Computed values

Within r2SCAN meta-GGA, the (110) surface of ScAu2In in Fm-3m (9.5 Å film) is found to have a density of states within about 0.2 eV of the Fermi energy of 0.554 states/eV per atom.
Zn-site Mg in rhombohedral ZnSnO3 (zinc tin oxide) in No. 155 (substituted fraction x = 1/8) was studied in HSE06@PBE, where its calculated widest gap in the density of states around EF equals 3.187 eV and its calculated HOMO-LUMO gap equals 3.187 eV. When ZnSnO3 (phase not stated) is measured, the band gap is 3.5 eV (1e+20 carriers per cm³).
Within DFT (PBEsol), a freestanding sheet of monoclinic W2MoS6 (tungsten molybdenum sulfide) in No. 8 (2-layer) (remark: doubtful) is found to have an E_vac − E_VBM of 5.2 eV.
Within DFT (PBE), monoclinic Al4 Ge1 O8 in No. 12 is found to have a lattice constant a of 11.87 Å, a b-axis lattice constant of 2.948 Å, a c-axis lattice parameter of 9.244 Å and a ∠(a, c) of the conventional cell of 124.5 degrees.